First-principles data

[GGA-PBEsol] ordered Sc0.75Ga0.25N (R-3m): computed E_gap = 0.44 eV
[PBE0] α-magnesium hydride (P4_2/mnm), at 16 GPa: computed E_gap = 5.70 eV